Ni₂AgCuAl₂ [Amm2] was studied in PBEsol, where its mean atomic volume equals 15 Å^3/atom.

Mg₄S₃Te [P3m1] was studied in PBEsol (remark: doubtful), where its static dielectric constant equals 7.